Simulation summary

Compound & Space group & System & Theory & Remark & Top optical phonon [cm-1] \\
\hline
CaPtPb2O6 & Cmmm & +1.5% uniaxial strain along [100] & HSE06 hybrid DFT & without LO-TO splitting & 651 \\